Computed values

| formula | space group | case | theory | remark | result |
|---|---|---|---|---|---|
| strontium hafnium sulfide Sr2HfS4 | I4/mmm | on the lattice of Ba2HfS4 | GGA-PBEsol | - | average nearest-neighbour interatomic distance 2.636 Å; ⟨d_NN⟩ (Sr site, 9-fold coordination) 3.344 Å |
| Hf2Sn | I4/mcm | on the lattice of Hf2Ge | r2SCAN meta-GGA | - | average nearest-neighbour interatomic distance 2.729 Å; ⟨d_NN⟩ (Sn site, 10-fold coordination) 2.805 Å |
| D0a NbNi3 | - | +2% uniaxial strain along [010], other dimensions held | r2SCAN meta-GGA | - | average nearest-neighbour interatomic distance 2.524 Å; shortest Ni–X distance (X in the first shell) 2.510 Å; longest Ni bond length in the first coordination shell 2.698 Å |
| VNi2Zn | P4/mmm | on the lattice of VRu2Zn | r2SCAN meta-GGA | - | average nearest-neighbour interatomic distance 2.573 Å; ⟨d_NN⟩ (Ni site, 14-fold coordination) 2.757 Å |
| VCuAl2 | P4/mmm | on the lattice of VPtAl2 | r2SCAN meta-GGA | - | average nearest-neighbour interatomic distance 2.675 Å; ⟨d_NN⟩ (Cu site, 12-fold coordination) 2.722 Å |
| SrPb2Bi intermetallic | P4/mmm | +1.6% biaxial strain in the (110) plane, other dimensions held | GGA-PBEsol | - | average nearest-neighbour interatomic distance 3.460 Å; shortest Sr–X distance (X in the first shell) 3.460 Å; longest Sr bond length in the first coordination shell 3.579 Å |
| strontium arsenide Sr4As | Pm-3m | on the lattice of Ba4As | r2SCAN meta-GGA | - | average nearest-neighbour interatomic distance 3.554 Å; average distance from the Sr site to its first coordination shell 4.188 Å |
| GaAsO4 | I-4 | on the lattice of GaVO4 | GGA-PBEsol | - | average nearest-neighbour interatomic distance 1.736 Å |
| Ag2CuSbTe4 | I-42m | +2% uniaxial strain along [100], other dimensions held | r2SCAN meta-GGA | - | average nearest-neighbour interatomic distance 2.674 Å; shortest Cu–X distance (X in the first shell) 2.597 Å; longest Cu bond length in the first coordination shell 2.597 Å |
| MgCo3Mn6O16 | P3m1 | - | GGA-PBEsol | not the ground state | average nearest-neighbour interatomic distance 1.884 Å; average distance d_avg from Mg to the 4 nearest atoms 2.048 Å |
| InGa2Zn intermetallic | R-3m | on the lattice of InGa2Al | r2SCAN meta-GGA | - | average nearest-neighbour interatomic distance 2.843 Å; ⟨d_NN⟩ (Zn site, 12-fold coordination) 2.924 Å |
| Cu2CdHfSe2Te2 | Fmm2 | +1% biaxial strain in the (001) plane, other dimensions held | r2SCAN meta-GGA | - | average nearest-neighbour interatomic distance 2.546 Å; shortest Hf–X distance (X in the first shell) 2.544 Å; longest Hf bond length in the first coordination shell 2.749 Å |
| SrLaNS | R3m | on the lattice of CaLaNS | r2SCAN meta-GGA | - | average nearest-neighbour interatomic distance 2.651 Å; ⟨d_NN⟩ (Sr site, 6-fold coordination) 2.808 Å |
| Ga2AsSb | Pmm2 | on the lattice of Al2AsSb | r2SCAN meta-GGA | - | average nearest-neighbour interatomic distance 2.526 Å; ⟨d_NN⟩ (Ga site, 4-fold coordination) 2.569 Å |
| lithium yttrium aluminum oxide Li2YAlO4 | I-42m | on the lattice of Li2LaAlO4 | r2SCAN meta-GGA | - | average nearest-neighbour interatomic distance 1.914 Å; ⟨d_NN⟩ (Y site, 8-fold coordination) 2.587 Å |
| rocksaline MgMoN2 | - | +1.6% uniaxial strain along [11-20], other dimensions held | r2SCAN meta-GGA | - | average nearest-neighbour interatomic distance 2.126 Å; shortest N–X distance (X in the first shell) 2.118 Å; longest N bond length in the first coordination shell 2.165 Å |
| indium aluminum phosphide In3Al4P7 | R3m | on the lattice of In3Al4As7 | r2SCAN meta-GGA | - | average nearest-neighbour interatomic distance 2.484 Å; ⟨d_NN⟩ (P site, 4-fold coordination) 2.539 Å |
| SrC2-I | - | -4.5% biaxial strain in the (001) plane, other dimensions held | HSE06 hybrid DFT | - | average nearest-neighbour interatomic distance 1.757 Å; shortest C–X distance (X in the first shell) 1.249 Å; longest C bond length in the first coordination shell 1.249 Å |
| beryllium copper gallium sulfide BeCuGaS3 | Cm | on the lattice of BeCuGaSe3 | HSE06 hybrid DFT | - | average nearest-neighbour interatomic distance 2.252 Å; ⟨d_NN⟩ (S site, 4-fold coordination) 2.372 Å |
| MgYPdRh intermetallic | F-43m | on the lattice of MgYPdAg | r2SCAN meta-GGA | - | average nearest-neighbour interatomic distance 2.963 Å; ⟨d_NN⟩ (Rh site, 8-fold coordination) 2.963 Å |
| TiSiO4 | Cmmm | +4.5% shear strain between [010] and [001] | r2SCAN meta-GGA | - | average nearest-neighbour interatomic distance 1.809 Å; shortest O–X distance (X in the first shell) 1.779 Å; longest O bond length in the first coordination shell 1.997 Å |
| Ta8Al intermetallic | I4/mmm | +1% biaxial strain in the (001) plane, other dimensions held | r2SCAN meta-GGA | - | average nearest-neighbour interatomic distance 2.861 Å; shortest Al–X distance (X in the first shell) 2.864 Å; longest Al bond length in the first coordination shell 2.864 Å |
| RuCuTi2 intermetallic | Fm-3m | on the lattice of RuCuAl2 | r2SCAN meta-GGA | - | average nearest-neighbour interatomic distance 2.570 Å; ⟨d_NN⟩ (Ti site, 8-fold coordination) 2.570 Å |
| BaAlGaB2O7 | R3 | +2.4% uniaxial strain along [11-20], other dimensions held | r2SCAN meta-GGA | - | average nearest-neighbour interatomic distance 1.571 Å; shortest Ga–X distance (X in the first shell) 1.753 Å; longest Ga bond length in the first coordination shell 1.874 Å |
| GaAl6BN8 | P-4m2 | +2% biaxial strain in the (001) plane, other dimensions held | r2SCAN meta-GGA | - | average nearest-neighbour interatomic distance 1.825 Å; shortest Ga–X distance (X in the first shell) 1.974 Å; longest Ga bond length in the first coordination shell 1.974 Å |
| NiCu3In2 intermetallic | P-3m1 | +2.4% biaxial strain in the (10-10) plane, other dimensions held | r2SCAN meta-GGA | - | average nearest-neighbour interatomic distance 2.630 Å; shortest In–X distance (X in the first shell) 2.632 Å; longest In bond length in the first coordination shell 3.238 Å |
| HfTiWPd intermetallic | P4mm | on the lattice of HfTiNbPd | r2SCAN meta-GGA | - | average nearest-neighbour interatomic distance 2.804 Å; ⟨d_NN⟩ (W site, 14-fold coordination) 3.008 Å |
| potassium lithium antimonide KLi2Sb | Pmmn | on the lattice of KLi2As | GGA-PBEsol | - | average nearest-neighbour interatomic distance 2.838 Å; ⟨d_NN⟩ (Sb site, 6-fold coordination) 2.672 Å |
| LaNbO4 | I41/a | +1.6% biaxial strain in the (001) plane, other dimensions held | r2SCAN meta-GGA | - | average nearest-neighbour interatomic distance 1.982 Å; shortest Nb–X distance (X in the first shell) 1.873 Å; longest Nb bond length in the first coordination shell 1.873 Å |
| PbZn3Se2Te2 | R3m | on the lattice of HgZn3Se2Te2 | r2SCAN meta-GGA | - | average nearest-neighbour interatomic distance 2.556 Å; ⟨d_NN⟩ (Pb site, 4-fold coordination) 2.979 Å |
| zinc oxide ZnO | P4_2/mnm | +2.4% uniaxial strain along [001], other dimensions held | r2SCAN meta-GGA | - | average nearest-neighbour interatomic distance 1.963 Å; shortest Zn–X distance (X in the first shell) 1.963 Å; longest Zn bond length in the first coordination shell 2.029 Å |
| W3Ge5As | C2 | on the lattice of Ta3Ge5As | r2SCAN meta-GGA | - | average nearest-neighbour interatomic distance 2.651 Å; ⟨d_NN⟩ (W site, 10-fold coordination) 2.796 Å |